Compound & Space group & Method & Remark & Ratio of bulk to shear moduli (K/G) & Longitudinal elastic wave velocity (v_l) [km/s] & S-wave velocity V_S [km/s] & Mean acoustic wave velocity [km/s] & θ_Debye [K] & Theoretical minimum κ_L [W/(m·K)] \\
\hline
CaCuAg2Al2 & Cmmm & DFT (r2SCAN) & metallic, and in good metals electrons carry most of the heat & 1.82 & 5.08 & 2.86 & 3.18 & 358 & 0.86 \\
ZrHfMg2N4 & #10 & DFT (r2SCAN) & - & 1.40 & 7.43 & 4.50 & 4.97 & 658 & 1.8 \\
Cu2AsPO7 & Cm & DFT (r2SCAN) & - & 2.10 & 5.97 & 3.22 & 3.59 & 473 & 1.3 \\
Y3CS2 & #71 & DFT (r2SCAN) & metallic, and in good metals electrons carry most of the heat & 1.40 & 6.50 & 3.93 & 4.34 & 478 & 1.1 \\
Ni9MnSc2 & #123 & DFT (r2SCAN) & metallic, and in good metals electrons carry most of the heat & 1.96 & 6.02 & 3.31 & 3.69 & 480 & 1.3 \\
RhCoHf2 & #123 & DFT (r2SCAN) & metallic, and in good metals electrons carry most of the heat & 2.67 & 4.44 & 2.22 & 2.49 & 291 & 0.76 \\
Ni4Sr2GeAs3 & #115 & DFT (r2SCAN) & metallic, and in good metals electrons carry most of the heat & 1.98 & 4.91 & 2.70 & 3.01 & 347 & 0.86 \\
Mn9Zr2Sc & #5 & DFT (r2SCAN) & metallic, and in good metals electrons carry most of the heat & 1.12 & 5.02 & 3.20 & 3.52 & 412 & 0.98 \\
CaGa2Bi2 & R-3m & r2SCAN+rVV10 & metallic, and in good metals electrons carry most of the heat & 1.74 & 3.38 & 1.93 & 2.14 & 206 & 0.42 \\
Ag4MnGe2S7 & Cc & DFT (r2SCAN) & - & 3.67 & 4.06 & 1.81 & 2.05 & 217 & 0.54 \\
Ni12Ca & #139 & DFT (r2SCAN) & metallic, and in good metals electrons carry most of the heat & 2.08 & 5.79 & 3.14 & 3.50 & 457 & 1.3 \\
Na2S2O8 & #2 & DFT (r2SCAN) & - & 1.93 & 4.81 & 2.66 & 2.97 & 378 & 1.0 \\
C7H6HgI2N2 & P21/c & r2SCAN+rVV10 & - & 2.80 & 2.22 & 1.09 & 1.23 & 149 & 0.41 \\
Rh7Te & Fm-3m & DFT (r2SCAN) & metallic, and in good metals electrons carry most of the heat & 2.09 & 5.78 & 3.12 & 3.49 & 426 & 1.1 \\
CrMgO4 & #63 & DFT (r2SCAN) & - & 1.50 & 6.50 & 3.86 & 4.28 & 555 & 1.5 \\
Mn2FeGaN & C2/m & DFT (r2SCAN) & metallic, and in good metals electrons carry most of the heat & 1.62 & 5.81 & 3.38 & 3.75 & 488 & 1.3 \\